We ran harmonic transition-state theory on r²SCAN+rVV10//rev-vdW-DF2 on the reaction Co(iPr-amd)2* → Co(CH3CH(CH3)NC(CH2)NCH(CH3)CH3)(iPr-amd)* + H* on Si-terminated CoSi2(111) precovered with 4.0 CH3 per nm² (1.49 nm² cell, iPr-amd: N,N'-diisopropylacetamidinate) (remark: the same calculation in rev-vdW-DF2 missed its lab check on clean surfaces' barriers; may be too fast, as any rise to the separated fragments isn't counted; may be bound too weakly, as this method favours another spin) and found that its log₁₀ of the forward rate constant kf (s⁻¹) at 200 °C is -1.6, its log₁₀ of the forward rate constant kf (s⁻¹) at 300 °C is 0.8, its log₁₀ of the forward rate constant kf (s⁻¹) at 400 °C is 2.5 and its log10 of the reactive uptake coefficient at 300 °C, excluding site blocking by the layer is -10.8.
We ran RPBE on rescaled r²SCAN geometries on decohesion at a (100) layer of zinc atoms substituting for molybdenum in Mo [#229] (2.52 Zn atoms/nm² (1 per 4 primitive surface cells), charge-neutral supercell, cleaved between atomic layers 1.58 Å apart) (remark: not checked against measurements; may be of another magnetic state) and found that its ideal work of separation to form two relaxed surfaces is 5.19 J m⁻².
We ran RPBE//r²SCAN+rVV10 on the reaction O-Co(C5H5)* + H2O → O-Co(OH)* + CpH (co-reactant's ligand exchange; following O-H* + CoCp2 → O-Co(C5H5)* + CpH; the grafted Co is bonded to two O of the surface) on hydroxylated m-HfO₂(1̄11) with 2.3 terminal and 2.3 bridging OH groups per nm² (in-plane supercell area 1.31 nm²) (remark: r2SCAN+rVV10 missed its lab check on barriers; a spin crossing wasn't calculated; the barrier may be largely the molecule's release from another site) and found that its transition-state energy relative to the adsorbed state is 1.12 eV, its ETS relative to separated reactants is 0.45 eV, its reverse activation barrier measured from the adsorbed final state is 0.69 eV and its effective energy barrier including the desorption step (largest climb from any state to any later state) is 1.12 eV.
When the vapor-phase conversion of AlF₃ to Al(CH₃C(O)O)F₂ by protonolysis with CH₃C(O)OH (byproduct HF) is calculated with ωB97M-V//ωB97X-D3(BJ), the enthalpy of reaction at 298 K is -51.1 kJ/mol, the Gibbs free energy of the products relative to the reactants at 100 °C and 1 bar is -40.3 kJ/mol, the Gibbs free energy of the products relative to the reactants at 200 °C and 1 bar is -37.4 kJ/mol, the Gibbs free energy of the products relative to the reactants at 300 °C and 1 bar is -34.6 kJ/mol and the Gibbs free energy of the products relative to the reactants at 400 °C and 1 bar is -31.9 kJ/mol.
When an arsenic vacancy with H added, close to the interface between Al₂O₃ and Ga-terminated GaAs(001) (1.7 Å into GaAs from interface 1 (cation-terminated top (001) face of GaAs, in contact with Al₂O₃)) is calculated with HISS (remark: one site in one model; includes a wider rearrangement of the stack; the passivant doesn't stay bonded at the defect; its depth differs with its charge; not checked against measurements), the E_bind of H (isolated-atom reference, positive = stable against loss of the atom), same charge +3 with and without the atom is 1.44 eV, the E_bind of H (isolated-atom reference, positive = stable against loss of the atom), same charge +2 with and without the atom is 3.28 eV, the E_bind of H (isolated-atom reference, positive = stable against loss of the atom), same charge +1 with and without the atom is 2.34 eV, the E_bind of H (isolated-atom reference, positive = stable against loss of the atom), same charge 0 with and without the atom is 3.13 eV, the binding energy with respect to free atomic hydrogen (positive if favorable) for a Fermi level at the GaAs valence band edge is 2.77 eV and the H removal energy referenced to the free atom at EF = (Ec + Ev)/2 of GaAs (positive if bound) is 2.80 eV.
We ran PW6B95-D3(BJ)//ωB97X-D3(BJ) on the reactant complex (RC) for the insertion reaction MoI₄ + SiH₂ → Mo(SiH₂I)I₃ in the gas phase (triplet state) (remark: not checked against measurements) and found that its relative enthalpy at 298 K (vs. separated reactants) is -122.6 kJ/mol.
When a surface O atom (bonded to Ga and In, and to Hf of the adsorbate; 0.4 Å below the adsorbate-free surface's top heavy atom) beside the adsorbed product of the step O-H* + O-Hf(NEtMe)3* → (O)2Hf(NEtMe)2* + HNEtMe (earlier: Hf(NEtMe)4 binds at O-H and loses NEtMe as HNEtMe) on OH-terminated amorphous InGaZnO₄ (6.9 OH nm⁻²) (areal coverage of 0.86 per square nanometer) is calculated with PBEsol ΔSCF on r²SCAN+rVV10 geometries (remark: its lab check passed, but had no case like this; one small patch, and a learned potential made the glass; the surface is metastable, as it has a lower form; the product may have lower forms), the O 1s binding energy (referenced to the vacuum level of the adsorbate-free surface, calibrated to one measured line) is 535.23 eV and the O 1s binding energy shift relative to the substrate peak is 0.59 eV.
When a vacancy on the nitrogen sublattice paired with carbon incorporated on the nitrogen sublattice in zinc-blende BN (charge -1, spin 1/2, about Cs symmetry, nucleus: B with 3 N at 1.53 to 1.60 Å, with the most spin) is calculated with PBEsol on HSE06 geometries, the a_iso(¹¹B) is 161 MHz, the axial part b of the boron-11 hyperfine tensor (where A∥ = a + 2b) is 17.9 MHz and the net spin within the atom's Voronoi cell is 0.259 electrons.
When a Si atom (bonded to 3 O and C) of intact adsorbed (3-aminopropyl)triethoxysilane on Ru(0001), with a full layer of H in fcc hollows (coverage 0.63 per nm²) is calculated with RPBE ΔSCF on r²SCAN+rVV10 geometries (remark: not checked against measurements; at best metastable, as a reacted form is lower; the hole is probably overscreened in this small cell), the core-level Si 2p3/2 binding-energy shift (relative to Si bonded to 3 O and C in gaseous APTES, after adding the adsorbate-free surface's work function) is 0.03 eV.
When ZrF₄/Al(CH₃)₂Cl/H₂ thermal ALD of ZrAl₃ on Al-terminated D0₂₃ ZrAl₃(110) (doses: 10 Pa for 2 s then 100 Pa for 10 s then 100 Pa for 10 s, with 5 s purges) is calculated with a mean-field microkinetic model on RPBE//rev-vdW-DF2 (worse than guessing on published processes) (remark: this model missed its lab check; saturation is unsure, as dense layers rebuild the surface; no growth of ZrAl3, with solid ZrC favoured; that may be false, as this functional puts deposition too far uphill; not yet steady), the net number of Al atoms deposited per unit area per cycle at 200 °C is -0.013 atoms/nm² and the net number of Zr atoms deposited per unit area per cycle at 200 °C is 0.00 atoms/nm².
We ran r²SCAN on r²SCAN+rVV10 geometries on a vacuum-separated ZrO₂ (111) slab containing 6 cation planes and constructed from the non-centrosymmetric orthorhombic structure (space group Pca2_1) (polar axis along c, 1×2 supercell (92 Å²) with 2 OH⁻ adsorbed on the positive surface and 2 H⁺ on the negative surface, 2 Y substituting for Zr and 1 oxygen vacancy, dopants in the outermost cation layer of the negative polar surface) (remark: the same calculation in r2SCAN+rVV10 missed its lab check; includes a lasting rearrangement of the host) and found that its segregation energy of Y dopants from mid-film sites (negative if energetically favourable) is -1.111 eV per Y.
We ran r²SCAN+rVV10 on a Si atom (bonded to 3 C and Cl) of intact adsorbed SiMe3Cl on fluorinated wurtzite ZnO(101̄0) with 11.9 F per nm² (areal coverage of 0.75 per square nanometer) (remark: the surface is metastable, as it has a lower form; at best metastable, as a reacted form is lower; a bond of the surface opens) and found that its minimum bond distance r_min(Si–C) is 1.84 angstrom, its d_max(Si–C) is 1.85 angstrom, its silicon–chlorine bond length is 2.17 angstrom and its height z (z = 0 at the top heavy atom of the adsorbate-free surface) is 2.5 angstrom.
When iPrOH adsorbed on a free monolayer of WS2 (adsorbed without dissociation, 0.72/nm²) is calculated with ωB97M-V//r²SCAN+rVV10 (remark: not checked against measurements), the adsorbate binding energy Eb (more negative = stronger binding) is -0.38 eV.
When one Cs atom on free-standing monolayer 1H-WS2 with O in place of one S of the upper face is calculated with r²SCAN+rVV10 (remark: not checked against measurements), the top-to-bottom penetration barrier (Eb) from the as-landed adsorbed state is 14.66 eV and the bottom-to-top penetration barrier (Eb) from the as-landed adsorbed state is 14.15 eV.
We ran rev-vdW-DF2 on CHCHN adspecies on the Al termination of Ni₂Al₃(101̄1) (remark: this method missed its lab check) and found that its reaction energy to form it from the gases CH₄, NH₃ and H₂ is 1.43 eV.
When an O atom (bonded to 3 In and 1 Zn; 2.93 Å from the defect) at an O vacancy (charge 0; the missing O was bonded to 1 In and 2 Ga; nearest metals In at 1.3 Å, Ga at 1.8 Å, Ga at 2.4 Å, In at 3.3 Å and Zn at 3.5 Å) in amorphous In-Ga-Zn oxide (In:Ga:Zn = 2:3:1) is calculated with LAK on r²SCAN geometries (remark: such values missed their lab check; a learned potential made the glass), the ¹⁷O quadrupolar coupling constant C_Q is -2.74 MHz.
When La interstitial in a-Y₂Si₂O₇ (mean of per-cell minimum-energy sites) is calculated with PBEsol on r²SCAN geometries (remark: not checked against measurements; a learned potential made the glass), the E(+1/+3) - E_VBM is 2.86 eV.
When an Al atom (bonded to 3 N at 1.87 to 1.89 Å and 1 S at 2.24 Å; bonded to the added S; 1.7 Å into the Al0.25Ga0.75N from the interface at the N face (000-1) of Al0.25Ga0.75N) at an N dangling bond (backed by two Ga and one Al) with S in place of the N (charge 0; 0.6 Å into the Al0.25Ga0.75N from the interface at the N face (000-1) of Al0.25Ga0.75N) in a stack of Al2O3 on Al0.25Ga0.75N(0001) is calculated with PBEsol ΔSCF on HSE06 geometries (remark: atoms' shifts narrowly missed their lab check; one small model of the interface; the glass has partly ordered; the frozen core made Al's shifts 12% off in test molecules), the Al 2p core-level shift relative to the same atom in the defect-free structure is 0.02 eV, the Al 2p chemical shift due to initial-state effects, relative to the same atom in the defect-free system is 0.14 eV and the final-state (screening) contribution to the Al 2p binding energy shift relative to the same atom in the defect-free structure is -0.12 eV.
When interstitial O in amorphous In-Ga-Zn oxide (In:Ga:Zn = 1:1:4) (mean over sites) is calculated with HISS + transition-state theory with r²SCAN prefactors (remark: a learned potential made the glass; not checked against measurements; it may sooner change its charge at most sites; a lower hop is often missed), the log10 of the per-second rate at which the O–O bond moves to another pair of O by its lowest-barrier path, charge state 0, at 100 °C is -10.0, the log10 of the per-second rate at which the O–O bond moves to another pair of O by its lowest-barrier path, charge state 0, at 250 °C is -3.4 and the log10 of the per-second rate at which the O–O bond moves to another pair of O by its lowest-barrier path, charge state 0, at 400 °C is 0.4.
When the gas-phase reaction CoCp2 + C6H5OH → Co(OC6H5)Cp + CpH (second reactant: a molecular model of a phenolic hydroxyl; surface modeled: an oxidised carbon mask, or a resist) is calculated with PBE0-D3(BJ)//ωB97X-D3(BJ) (remark: not checked against measurements; part of the path wasn't followed, so the barrier may be higher), the activation enthalpy at 298 K relative to the separated reactants on the doublet surface is 77.3 kJ/mol.
We ran r²SCAN on sulfur incorporated on the nitrogen sublattice paired with carbon incorporated on the nitrogen sublattice in AlN (lowest-energy configuration for each charge state) (remark: the pair may not be bound; not checked against measurements) and found that its Ω_rel for q = +2 with EF at the valence-band maximum is 14.3 Å^3, its relaxation volume (charge state +2, electron reservoir at the CBM) is 27.8 Å^3, its strain derivative of the defect formation energy, dE_f/dε, for biaxial tension in the (001) plane, q = +2, EF at the VBM is -221 meV/%, its strain sensitivity of the defect formation energy under [100] uniaxial tensile stress, signed minimum over orientations (q = +2, Fermi level at VBM) is -100 meV/% and its max. dE_f/dε over orientations (uniaxial stress ∥ [100], tensile ε > 0, q = +2, EF = E_VBM) is -68 meV/%.
We ran ωB97M-V/SMD//B3LYP-D4 on the second transition state in the aqueous cleavage of the Hf-N bond of HfF3-NH2 (a cluster model of the oxidised surface of a nitride of Hf) by H2O2 (keeping its O-O bond) (3 further explicit waters, etchant at 1 mol/L, a path on which the metal first binds the new group; at this point: 3 H transfers) and found that its bond order (Wiberg) of the Hf–N linkage to the departing fragment is 0.34, its IAO atomic charge at the Hf centre is 1.83 e and its IAO atomic charge on the departing N atom is -0.80 e.
We ran ωB97M-V//r²SCAN+rVV10 on SiH(NMe2)3 adsorbed on GaN(0001), with NH2 on three in four of the top Ga atoms and NH3 on the rest (adsorbed without dissociation, 0.95/nm²) (remark: not checked against measurements; the slab has an unscreened polarization field) and found that its adsorbate binding energy Eb (more negative = stronger binding) is -0.70 eV.
When oxygen vacancy in amorphous indium–gallium oxide (In:Ga atomic ratio 1:1) (realization no. 7 of the 180-atom cell) is calculated with HISS + transition-state theory with r²SCAN prefactors (remark: a learned potential made the glass; not checked against measurements; corrected for the glass's own relaxation), the log10 of the effective defect diffusivity in cm²/s at 300 °C, Fermi level at the conduction band minimum, including trapping at charge 0 is -17.2 and the log10 of the effective defect diffusivity in cm²/s at 400 °C, Fermi level at the conduction band minimum, including trapping at charge 0 is -15.1.